{"compound": "F_S in free-standing puckered monolayer SnS", "method": "HSE06", "remark": "such sites, shapes and spins missed their lab check", "Bader charge of the F atom in charge state -2 [e]": -0.85}